{"formula": "hexagonal La2Cu6P3", "sg": "No. 189", "xc": "GGA-PBEsol", "mean density of states in a window of roughly ±0.4 eV centred on EF [states/eV per atom]": 0.405, "shear modulus (VRH average) [GPa]": 59.49, "E_VRH [GPa]": 153.0, "elastic constant C11 [GPa]": 192.9, "elastic constant C12 [GPa]": 87.58, "elastic constant C13 [GPa]": 74.51}
{"formula": "tetragonal Ba4Zr3O10", "sg": "No. 139", "case": "bromine substitutional on oxygen (site 3 of 4), 1-in-20 replacement", "xc": "r²SCAN", "remark": "doubtful", "substitutional energy [eV]": 4.27}
{"formula": "(001)-oriented monoclinic Ca2SiO4 surface", "sg": "No. 15", "case": "film 8.9 angstroms in thickness", "xc": "MVS", "valence band maximum below the vacuum level [eV]": 6.82}
{"formula": "(11-20)-oriented trigonal ZrTiAs2 surface", "sg": "No. 164", "case": "film 5.5 angstroms in thickness", "xc": "DFT-LDA", "remark": "doubtful: it includes the strain energy of another functional's geometry", "γ_surf [J m⁻²]": 1.76}
{"formula": "hexagonal BaAu3Ga2", "sg": "No. 191", "case": "indium substitutional on gold, 1-in-18 replacement", "xc": "r²SCAN", "substitutional energy [eV]": 0.35}
{"formula": "rhombohedral CrAlF6", "sg": "No. 148", "case": "mercury substitutional on aluminum, 1-in-4 replacement", "xc": "r²SCAN+rVV10", "calculated widest gap in the density of states around EF [eV]": 2.668, "calculated energy gap between occupied and unoccupied states [eV]": 0.000}
{"formula": "orthorhombic Ti5TaAl6", "sg": "No. 65", "case": "vanadium substitutional on titanium (next to 8 Al, 1 Ta and 3 Ti), 1-in-15 replacement", "xc": "DFT-LDA", "mean density of states in a window of roughly ±0.4 eV centred on EF [states/eV per atom]": 0.804}
{"formula": "orthorhombic RhCo2Ni3Al6", "sg": "No. 38", "xc": "r²SCAN", "mean density of states in a window of roughly ±0.4 eV centred on EF [states/eV per atom]": 0.477}
{"formula": "tetragonal Be2CuGaS4", "sg": "No. 121", "xc": "r²SCAN", "average volume per atom [Å³/atom]": 16.6}
{"formula": "Au3CuIn", "case": "(100) thin film, about 8 Å thick, orientation given in the ordered crystal's axes, with silver in place of the outermost indium", "xc": "HSE", "remark": "doubtful", "mean density of states in a window of roughly ±0.2 eV centred on EF [states/eV per atom]": 0.269}
{"formula": "chalcopyrite CuGaTe2", "case": "silver substitutional on copper, dopant: Ag, 25%", "xc": "HSE", "lattice parameter a [Å]": 6.136, "unit-cell parameter c [Å]": 12.09, "average distance from the dopant site to its 4 nearest neighbors [Å]": 2.749, "relative change in volume per atom [%]": 2.901}
{"formula": "tetragonal Ti4TaAl5", "sg": "No. 123", "xc": "HSE", "mean density of states in a window of roughly ±0.2 eV centred on EF [states/eV per atom]": 0.515}
{"formula": "(10-10)-oriented hexagonal CaCu2Si surface", "sg": "No. 194", "case": "film 7.0 angstroms in thickness", "xc": "PET-OMAD-S (machine-learned potential)", "γ_surf [J m⁻²]": 1.42}
{"formula": "rhombohedral Ga3Al5P2As6", "sg": "No. 160", "case": "beryllium substitutional on aluminum (site 4 of 5), 1-in-15 replacement", "xc": "r²SCAN", "lattice parameter a [Å]": 3.957, "unit-cell parameter c [Å]": 77.75, "average distance from the dopant site to its 4 nearest neighbors [Å]": 2.284, "relative change in volume per atom [%]": -1.140}
{"formula": "(100)-oriented tetragonal CsGdTe4 surface", "sg": "No. 125", "case": "film 6.8 angstroms in thickness", "xc": "HISS", "valence band maximum below the vacuum level [eV]": 5.38}
{"formula": "orthorhombic Cd2Hg2ZnS5", "sg": "No. 22", "case": "gallium substitutional on mercury, 1-in-6 replacement", "xc": "HSE", "calculated widest gap in the density of states around EF [eV]": 1.427, "calculated energy gap between occupied and unoccupied states [eV]": 0.000}
{"formula": "tetragonal Zn3Al", "sg": "No. 123", "case": "neutral aluminum vacancy, 32-atom supercell, Al-rich conditions", "xc": "MACE-MPA-0 (machine-learned potential)", "formation enthalpy [eV]": 0.19}
{"formula": "(110)-oriented tetragonal ScHfCu surface", "sg": "No. 107", "case": "film 11.1 angstroms in thickness", "xc": "BLYP", "calculated Eg [eV]": 0.00}
{"formula": "Ru3Co6Cu5", "sg": "P3m1", "case": "Au substituting for Ru (site 2 of 3), 11.1% Au", "xc": "r²SCAN", "remark": "doubtful: the result may have an error that comes from the set-up or the analysis", "total magnetic moment per cell [μB]": 36.6}
{"formula": "(010)-oriented monoclinic SrYAuSe3 surface", "sg": "No. 11", "case": "film 6.1 angstroms in thickness", "xc": "optB88-vdW", "conduction band minimum below the vacuum level [eV]": 3.71}
{"formula": "Rh3Pt", "sg": "P63/mmc", "case": "(0001) surface, 8.8 Å film", "xc": "GGA-PBEsol", "mean density of states in a window of roughly ±0.2 eV centred on EF [states/eV per atom]": 2.051}
{"formula": "ZnSiO3", "sg": "Pnc2", "case": "(010) surface, 14.4 Å film", "xc": "HISS", "calculated Eg [eV]": 5.80}
{"formula": "(100)-oriented orthorhombic CdHgSSe surface", "sg": "No. 31", "case": "film 4.2 angstroms in thickness", "xc": "r²SCAN", "γ_surf [J m⁻²]": 0.23}
{"formula": "tetragonal CaCu6As2", "sg": "No. 123", "case": "neutral boron interstitial defect, relative to the pure elements, supercell of 36 atoms", "xc": "GGA-PBEsol", "formation enthalpy [eV]": 1.61}